CdZn2Mg3O6 (space group P31m, #157) by SevenNet-0 (machine-learned potential) → volume 13.0 Å³ per atom
SnTiPbBaO6 (space group F-43m, #216) by DFT (LDA) → volume 12.8 Å³ per atom